First-principles data

PBEsol predicts that BaSrCa2Zn2N4 (space group Amm2, no. 38) has an average volume per atom of 18 Å^3/atom.
HSE06 gives Ba2Hg2PBiO (space group Cm, no. 8) (remark: doubtful: the cells may differ in a second way, such as a distortion that only some of them made, so their differences needn't come from the stated change) a calculated energy band gap of 0.0 eV.
In the lab, unstrained TiO2 (rutile, P42/mnm) shows a smallest direct gap of 3.2 eV. optB86b-vdW gives TiO2 (space group P42/mnm) (on the lattice of NbO2) a calculated min. direct gap of 2.106 eV.
r2SCAN gives CsRbNiF5 (space group Imm2, no. 44) a ΔHf of -2.5 eV atom⁻¹.